## Ca₈Ir₂Cu (Cm)
r2SCAN results
44 component of the elastic stiffness tensor in Voigt notation: 13.7 GPa
55 component of the elastic stiffness tensor in Voigt notation: 14.7 GPa
66 component of the elastic stiffness tensor in Voigt notation: 7.6 GPa
15 component of the elastic stiffness tensor in Voigt notation: -8.6 GPa
25 component of the elastic stiffness tensor in Voigt notation: -1.0 GPa
35 component of the elastic stiffness tensor in Voigt notation: 2.6 GPa